Q: What does rev-vdW-DF2//r2SCAN+rVV10 give for the reaction PH3(g) + H* → PH2* + H2(g) (exchange with a surface group; the two bonds swap partners) at a surface Si atom on H-covered Si(001)-2×1 (2.36 nm² cell) (remark: not checked against measurements)?
A: The pre-reaction adsorption energy, negative when bound is -0.21 eV, the reaction energy from separated reactants to separated products is -0.31 eV, the energy of reaction from isolated reactants to adsorbed products, before any product desorbs is -0.35 eV and the product desorption energy is 0.04 eV.

Q: What does ωB97M-V//r2SCAN+rVV10 give for the reaction NH3(g) + CH3* → NH2* + CH4(g) (exchange with a surface group; the molecule's H atom bonds to the surface group's C atom, and the rest of the molecule stays on the surface) at a surface Ga atom on In-substituted GaN(0001) (one In at the closest equivalent top-layer position with no bond to the reaction site, surface otherwise H-covered) (θ(H) = 3/4, H adsorbed on a neighbouring Ga atom, in-plane cell area 1.05 nm²) (remark: not checked against measurements)?
A: The pre-reaction adsorption energy, negative when bound is -1.96 eV, the reaction energy from separated reactants to separated products is -0.73 eV and the energy of reaction from isolated reactants to adsorbed products, before any product desorbs is -0.67 eV.

Task: estimate the HSE06-D3(BJ)//r2SCAN+rVV10 result for the reaction N-Hf(NMe2)3* + NH3 → N-Hf(NH2)(NMe2)2* + HNMe2 (co-reactant's ligand exchange; following N-H* + Hf(NMe2)4 → N-Hf(NMe2)3* + HNMe2; the grafted Hf is bonded to one NH and one NH2 of the surface) on beta-Si₃N₄ (0001) surface, 6.0 NH₂/nm² + 6.0 NH/nm² (1.50 nm² surface cell) (remark: not checked against measurements).
Answer: pre-reaction adsorption energy, negative when bound -0.73 eV, reaction energy from separated reactants to separated products 0.05 eV, reaction energy at the most stable site found, from separated reactants to separated products -0.05 eV, energy of reaction from isolated reactants to adsorbed products, before any product desorbs -0.18 eV and product desorption energy 0.24 eV

Q: What does ωB97M-V//r2SCAN+rVV10 give for the reaction In(CH3)3(g) → In(CH3)2* + CH3* (dissociative adsorption; In(CH3)2 goes to the N atom and CH3 to the Al atom) at two top atoms that surface each other across a trough (bare Al and bare N) on unpassivated clean AlN(101̄0) surface (1.23 nm² surface cell) (remark: not checked against measurements)?
A: The pre-reaction adsorption energy, negative when bound is -2.37 eV and the reaction energy relative to the separated reactants is -2.60 eV.

Q: What does HSE06-D3(BJ)//r2SCAN+rVV10 with a CCSD(T) cluster correction give for the etch step (*O)3SiBr + HF(g) → (*O)2SiBrF + *OH (HF breaking the Si-O back bond) on hydroxylated α-cristobalite SiO₂(101) (4.9 OH/nm², single silanols) (1.63 nm² surface cell) (remark: not checked against measurements)?
A: The initial-state adsorption energy Ead (negative for binding) is -0.56 eV and the reaction energy from separated reactants to product is 0.79 eV.

Task: estimate the HSE06-D3(BJ)//r2SCAN+rVV10 result for the etch step COF2(g) → COF (on 1 O and 1 Zn) + F (on 2 Zn) (COF2 breaking its C-F bond) on ZnO(101̄0) (wurtzite, P6_3mc, clean surface) (1.34 nm² surface cell) (remark: not checked against measurements; the path starts from an adduct).
Answer: initial-state adsorption energy Ead (negative for binding) -1.41 eV

Q: What does ωB97M-V//r2SCAN+rVV10 give for the ligand transfer O* + NbF5 → O-NbF4* + F*, which hands F to a top Hf atom (originally bonded to 5 O) on bare amorphous HfO2 (1.19 nm² cell) (remark: not checked against measurements; a ligand has nearly transferred in the adsorbed state; one patch of a glass that a learned potential made)?
A: The binding energy of the reactant on the surface before reaction (negative if bound) is -3.61 eV.

Task: estimate the rev-vdW-DF2//r2SCAN+rVV10 result for the etch step (*Ge)2(*GeH)GeF + HF(g) → (*Ge)2GeF2 + *GeH2 (HF breaking the Ge-Ge dimer bond) on Ge(100)-(2×1), with one H on each dimer atom (1.28 nm² cell) (remark: not checked against measurements).
Answer: initial-state adsorption energy Ead (negative for binding) -0.44 eV and reaction energy from separated reactants to product -0.54 eV

Task: estimate the ωB97M-V//r2SCAN+rVV10 result for the etch step (*Ge)2(*SiH)Ge(OH) + H2O(g) → (*Ge)2Ge(OH)2 + *SiH2 (H2O breaking the Ge-Si dimer bond) on (100)-(2×1) Si₀.₅Ge₀.₅ with one H on each dimer atom (1.22 nm² surface cell) (remark: not checked against measurements; one random arrangement of the alloy).
Answer: binding energy of the reactant on the surface before reaction (negative if bound) -0.53 eV and reaction energy from the separated reactants to the product -0.50 eV

Task: estimate the rev-vdW-DF2//r2SCAN+rVV10 result for the ligand transfer F* + NbCl5 → Cl* + NbFCl4, which hands Cl to a top Ga atom (originally bonded to 3 F and 2 O) on β-Ga₂O₃(010) slab with a fluorinated surface holding 11.6 F per nm² (1.37 nm² surface cell) (remark: not checked against measurements; the surface is metastable, as it has a lower form).
Answer: binding energy of the reactant on the surface before reaction (negative if bound) -1.61 eV and energy of reaction from the isolated reactants to the adsorbed products, without desorption -1.17 eV

Task: estimate the r2SCAN+rVV10 result for the ligand transfer O* + CCl4 → O-CCl3* + Cl*, which hands Cl to a top Mo atom (originally bonded to 6 O) on pristine α-MoO₃(010) (1.29 nm² surface cell) (remark: not checked against measurements; the slab may be too thin).
Answer: binding energy of the reactant on the surface before reaction (negative if bound) -0.29 eV and reaction energy from the separated reactants to the product 0.31 eV

Q: What does rev-vdW-DF2//r2SCAN+rVV10 give for the etch step HCl(g) → Cl (on 3 Ru) + H (on 3 Ru) (HCl breaking its H-Cl bond) on bare Ru(0001) surface (1.01 nm² surface cell) (remark: not checked against measurements)?
A: The binding energy of the reactant on the surface before reaction (negative if bound) is -0.35 eV and the reaction energy from the separated reactants to the product is -2.24 eV.

Task: estimate the rev-vdW-DF2//r2SCAN+rVV10 result for the reaction SiCl2(g) + CH3* → CH2(SiHCl2)* (insertion in a surface bond) at a surface C atom on otherwise H-covered 4H-SiC(000-1) (a neighbouring C bears H, 0.98 nm² cell) (remark: not checked against measurements).
Answer: pre-reaction adsorption energy, negative when bound -0.32 eV and reaction energy relative to the separated reactants -1.31 eV

Task: estimate the rev-vdW-DF2//r2SCAN+rVV10 result for the etch step CCl4(g) → CCl3 (near the surface, with no covalent bond to it) + Cl (on 1 Al) (CCl4 breaking its C-Cl bond) on bare Al(111) (1.10 nm² cell) (remark: not checked against measurements).
Answer: binding energy of the reactant on the surface before reaction (negative if bound) -0.37 eV

Task: estimate the r2SCAN+rVV10 result for the etch step CHF3(g) → CHF (on 1 O) + 2 F (each on 1 Ir) (CHF3 breaking its C-F bond) on clean (110) surface of IrO₂ (1.20 nm² surface cell) (remark: not checked against measurements).
Answer: binding energy of the reactant on the surface before reaction (negative if bound) -0.98 eV and reaction energy from the separated reactants to the product -2.69 eV